Calculated properties

When the (001) surface plane of β-GaAlO3 (C2/m, #12) (11.2 Å film) is calculated with MACE-MPA-0 (machine-learned potential), the surface energy σ is 1.87 J/m^2. We ran PET-OMat-S (machine-learned potential) on the (010) surface plane of HfMoP2 (Imm2, #44) (6.8 Å film) and found that its surface energy σ is 1.85 J/m^2. We ran DFT-PBE on the (10-10) surface plane of TaNb2C3 (P-3m1, #164) (5.4 Å film) (remark: doubtful: it includes the strain energy of another functional's geometry) and found that its surface energy σ is 3.20 J/m^2. We ran DFT (LDA) on the (001) surface plane of MoNi4 (I4/m, #87) (7.0 Å film) (remark: doubtful: it includes the strain energy of another functional's geometry) and found that its surface energy σ is 3.14 J/m^2.